DFT (r2SCAN) run on AgCo5Ti4 (space group P4/mmm), (110)-oriented surface, 8.4 Å film finished: surface energy per unit area = 1.96 J m⁻²
BEEF-vdW run on Ta5Cr (space group Cmmm), (010) surface, 13.6 Å film finished: density of electronic states g(E) within roughly 0.2 eV on either side of the Fermi level = 1.268 states/eV per atom
vdW-DF-cx run on Mg3Ca2SrO6 (space group C2/m) (remark: doubtful: it includes the strain energy of another functional's geometry) finished: formation enthalpy = -2.96 eV atom⁻¹
HISS run on Al9MoNbTa (space group Cm) finished: density of electronic states g(E) within roughly 0.4 eV on either side of the Fermi level = 0.097 states/eV per atom, DOS spin polarization near E_F = 11.41 %, maximum local spin moment = 0.619 μ_B
AK13 run on Ca6LiNa2N3Se3 (space group C2/m) finished: conduction-band effective mass = 0.61 m₀
r2SCAN+D3(BJ) run on Zn2CuMgSe4 (space group I-42m), (100)-oriented surface, 14.0 Å film (remark: doubtful: it includes the strain energy of another functional's geometry) finished: surface energy per unit area = 0.71 J m⁻²
hybrid DFT (HSE06) run on VNi2PO7 (space group Cm) finished: lattice constant a = 6.296 Å, cell length b = 8.400 Å, c-axis length = 4.718 Å
HSEsol run on Ni3PtCo (space group R3m), (11-20)-oriented surface, 3.9 Å film finished: calculated E_g = 0.00 eV
rMS-RPBEl run on La2Pt6PdB (space group R-3m), Ba substituting for La, 1 in 8 finished: density of electronic states g(E) within roughly 0.4 eV on either side of the Fermi level = 0.517 states/eV per atom
DFT (PBEsol) run on Al5CuRu4, (110)-oriented film, about 9 Å thick ({310} on the underlying cubic axes), with Pt for the outermost Ru finished: calculated E_g = 0.00 eV
PBEsol+DMFT run on FeSeO4 (space group Pmn2_1), (100)-oriented surface, 11.9 Å film (remark: not the ground state) finished: largest lasting magnetic moment of any d shell in the paramagnetic regime = 3.878 μ_B, maximum short-time (τ = 0) d-shell moment = 3.896 μ_B
DFT (r2SCAN) run on PtCa2P (space group Amm2) finished: lattice constant a = 4.319 Å, cell length b = 4.323 Å, c-axis length = 9.826 Å, mass per unit volume = 5.543 g/cm³, ⟨d_NN⟩ = 2.650 Å, minimum distance between any two atoms = 2.395 Å
HISS run on Pb4GeTe5 (space group I4), (100)-oriented surface, 15.0 Å film finished: calculated lowest direct bandgap = 1.551 eV
DFT (PBEsol) run on ZnSr4 (space group I4/m), (001)-oriented surface, 8.0 Å film finished: electron work function = 2.64 eV
hybrid DFT (HSE06) run on CuSc6Te2 (space group P-62m), neutral copper on the tellurium site (Cu_Te), 27-atom cell, from the pure elements (remark: doubtful: it includes the strain energy of another functional's geometry) finished: defect formation enthalpy ΔH_f = 3.16 eV
SCAN+rVV10 run on SnNa2Br4 (space group Cmmm), substitutional indium impurity at the tin site (In_Sn), 1 in 4 (remark: doubtful: it includes the strain energy of another functional's geometry) finished: substitution energy E_sub = 0.14 eV
DFT (r2SCAN) run on Si3Ge2C3 (space group C2) finished: mean interatomic distance between silicon and its 3 nearest neighbouring atoms = 2.037 Å, mean interatomic distance between germanium and its 3 nearest neighbouring atoms = 2.049 Å
DFT (r2SCAN) run on Ta2Sr3O8 (space group R-3m), neutral strontium vacancy (V_Sr) (4-fold site), 52-atom cell (remark: doubtful: the cell's symmetry or starting geometry may have kept it from a lower structure) finished: maximum local spin moment = 0.432 μ_B
rev-vdW-DF2 run on SnCdSe2 (space group P-1), neutral tin vacancy (V_Sn) (site 2 of 2), 24-atom cell finished: calculated gap between the highest occupied and lowest unoccupied levels = 0.000 eV
DFT-LDA run on NbMoS3Se (space group Cm), P substituting for Se (next to 3 Mo), 1 in 6 (remark: doubtful: it includes the strain energy of another functional's geometry) finished: substitution energy E_sub = 1.19 eV
HISS run on YSiO (space group R-3m) finished: calculated lowest direct bandgap = 1.750 eV
DFT (PBEsol) run on Y5Sn3 (space group P63/mcm), La substituting for Y (15-fold site), 1 in 20 finished: substitution energy E_sub = 0.31 eV
DFT (PBEsol) run on CuGd (space group Pm-3m), (110)-oriented surface, 14.6 Å film finished: ⟨d_NN⟩ = 2.839 Å, extent of the slab's atomic coordinates along the surface normal = 12.39 Å, minimum distance between any two atoms = 2.791 Å
GAM run on Ni2Co3 (space group R-3m), (10-11)-oriented surface, 8.5 Å film finished: electron work function = 4.37 eV